First-principles data

fluorinated monoclinic ZrO2(-111), with 18.0 F per nm², recoil ejection of F from the surface, kick along the outward normal to the F atom, which has 2 F-Zr bonds to the surface and lies 0.86 Å below the highest atom, 1.33 nm² cell at 0 K by HSE06 on r²SCAN geometries (remark: not checked against measurements) → single-point removal energy of neutral F with no geometry optimization 6.67 eV
clean TiN(100) after substituting O for N at 2.8 nm⁻², recoil ejection of TiO2 from the surface, whole TiO2 group kicked away from the surface along its normal, ligands shared with neighbours included, 3 Ti-N and 8 O-Ti surface bonds, Ti 0.22 Å below the topmost atom, 0.71 nm² slab cell at 0 K by r²SCAN+rVV10 on r²SCAN geometries (remark: not checked against measurements) → energy required to fully detach neutral TiO2 without re-optimisation of either fragment 16.85 eV
H-terminated Si(100)-(2×1) (one H per dimer atom) after addition of 2.5 HCl per nm², recoil ejection of SiHCl from the surface, whole SiHCl group kicked along the outward surface normal, 2 Si–Si bonds to the surface, group's Si atom 3.12 Å below the topmost atom, 1.18 nm² cell, 0 K by HSE06 on r²SCAN geometries (remark: the same calculation in r2SCAN missed its lab check on differences between elements' cohesive energies) → energy required to fully detach neutral SiHCl without re-optimisation of either fragment 4.54 eV
α-quartz SiO2(0001) with 9.7 geminal silanols per nm² after addition of 4.2 HCl per nm², recoil ejection of HCl from the surface, outward-normal kick to the whole HCl, not covalently bound, H 0.93 Å below the topmost atom, 1.44 nm² surface cell at 0 K by RPBE on r²SCAN geometries (remark: not checked against measurements) → energy required to fully detach neutral HCl without re-optimisation of either fragment 0.03 eV
H-passivated 2×1 Ge(100) surface with each dimer atom capped by a single H, recoil ejection of GeH from the surface, 25° off-normal (outward) kick at a random open azimuth on the entire GeH unit, its Ge 1.45 Å under the highest atom and 3-fold Ge-Ge bonded to the surface, 1.28 nm² surface cell at 0 K by r²SCAN+rVV10 on r²SCAN geometries (remark: the same calculation in r2SCAN missed its lab check on differences between elements' cohesive energies) → energy required to fully detach neutral GeH without re-optimisation of either fragment 6.01 eV
initially bare Cu(111), then modified (added N: 6.1 per nm²), recoil ejection of CuN from the surface, kick along the outward normal to the group CuN as a whole with ligands that it shared with its neighbours, which has 5 Cu-Cu, 1 Cu-N and 3 N-Cu bonds to the surface and whose Cu is outermost, 0.66 nm² cell at 0 K by r2SCAN (remark: this method missed its lab check on differences between elements' cohesive energies) → energy required to fully detach neutral CuN without re-optimisation of either fragment 7.35 eV
(110)-oriented aluminum with 4.4 × 10¹⁴ bromine atoms/cm² added to its bare surface, recoil ejection of AlBr from the surface, whole AlBr group kicked along the outward surface normal, 7 Al–Al bonds to the surface, group's Al atom 2.31 Å below the topmost atom, 0.90 nm² cell, 0 K by RPBE on r²SCAN geometries (remark: the same calculation in r2SCAN missed its lab check on differences between elements' cohesive energies) → energy required to fully detach neutral AlBr without re-optimisation of either fragment 1.81 eV
hydroxylated anatase TiO2(001), with 4.7 terminal OH per nm², recoil ejection of O from the surface, O recoil perpendicular to and away from the surface, site 1.62 Å below the outermost atom, 2 O–Ti surface bonds, cell area 1.28 nm², 0 K by HSE06 on r²SCAN geometries (remark: not checked against measurements) → single-point removal energy of neutral O with no geometry optimization 8.34 eV
Si0.5Ge0.5(100)-(2×1) with one H on each dimer atom, then H replaced by Cl at 6.5 per nm², recoil ejection of SiCl from the surface, surface-normal impulse toward the vacuum on all of SiCl, linked to the slab by 3 Si–Ge bonds, its Si located 2.03 Å below the uppermost atom, 1.22 nm² cell at 0 K by r²SCAN+rVV10 on r²SCAN geometries (remark: not checked against measurements) → energy required to fully detach neutral SiCl without re-optimisation of either fragment 5.88 eV
initially bare amorphous HfO2, then modified (added HF: 0.8 per nm²), recoil ejection of HfF from the surface, kick along the outward normal to the group HfF as a whole, which has 5 Hf-O bonds to the surface and whose Hf lies 2.00 Å below the highest atom, 1.19 nm² cell at 0 K by RPBE on r²SCAN geometries (remark: not checked against measurements; a learned potential made the glass) → energy required to fully detach neutral HfF without re-optimisation of either fragment 17.01 eV
Mo(110), with half a layer of O in threefold hollows (2×1), then modified (added F: 7.2 per nm²), recoil ejection of F from the surface, F recoil perpendicular to and away from the surface, site 0.02 Å below the outermost atom, 3 F–Mo surface bonds, cell area 1.12 nm², 0 K by r2SCAN (remark: this method missed its lab check on differences between elements' cohesive energies) → single-point removal energy of neutral F with no geometry optimization 4.87 eV
reconstructed a-Al2O3 surface with OH, further modified with 3.6 HF per nm², recoil ejection of AlF from the surface, whole AlF group kicked away from the surface along its normal, ligands shared with neighbours included, 5 Al-O and 1 F-Al surface bonds, Al 3.63 Å below the topmost atom, 1.11 nm² slab cell at 0 K by r2SCAN (remark: not checked against measurements; a learned potential made the glass) → energy required to fully detach neutral AlF without re-optimisation of either fragment 14.04 eV
hydroxylated β-Ga2O3(010), with 5.8 terminal OH and 5.8 bridging OH per nm², recoil ejection of H from the surface, outermost H atom with 1 H-O bond to the surface, recoil along the outward surface normal, 1.37 nm² cell, 0 K by HSE06 on r²SCAN geometries (remark: not checked against measurements) → single-point removal energy of neutral H with no geometry optimization 5.40 eV
hydroxylated wurtzite ZnO(0001), with 5.6 bridging OH per nm², recoil ejection of OH from the surface, surface-normal impulse toward the vacuum on all of OH, linked to the slab by 3 O–Zn bonds, its O located 0.96 Å below the uppermost atom, 1.08 nm² cell at 0 K by r²SCAN+rVV10 on r²SCAN geometries (remark: not checked against measurements; not converged with the k-mesh) → energy required to fully detach neutral OH without re-optimisation of either fragment 4.38 eV
fluorinated bixbyite In2O3(111), with 10.1 F per nm², recoil ejection of F from the surface, outermost F atom with 1 F-In bond to the surface, recoil along the outward surface normal, 1.78 nm² cell, 0 K by r2SCAN (remark: not checked against measurements) → single-point removal energy of neutral F with no geometry optimization 4.31 eV
clean GaAs(110) surface after addition of 1.5 Cl/nm², recoil ejection of GaCl from the surface, surface-normal impulse toward the vacuum on all of GaCl, linked to the slab by 3 Ga–As bonds, its Ga located 1.79 Å below the uppermost atom, 1.35 nm² cell at 0 K by r²SCAN+rVV10 on r²SCAN geometries (remark: not checked against measurements) → energy required to fully detach neutral GaCl without re-optimisation of either fragment 3.85 eV
Pt(100) without adsorbates, recoil ejection of Pt from the surface, kick along the outward normal to the outermost Pt, 8 Pt-Pt bonds to the surface, 1.23 nm² cell at 0 K by r²SCAN+rVV10 on r²SCAN geometries (remark: the same calculation in r2SCAN missed its lab check on differences between elements' cohesive energies) → single-point removal energy of neutral Pt with no geometry optimization 6.99 eV
(0001)-oriented ruthenium with 1.3 × 10¹⁴ oxygen atoms/cm² added to its bare surface, recoil ejection of Ru from the surface, outward normal kick, Ru site with 9 Ru-Ru and 1 Ru-O bonds to the surface, 1.09 Å down from the uppermost atom, 0.76 nm² surface cell at 0 K by r²SCAN+rVV10 on r²SCAN geometries (remark: the same calculation in r2SCAN missed its lab check on differences between elements' cohesive energies) → single-point removal energy of neutral Ru with no geometry optimization 8.81 eV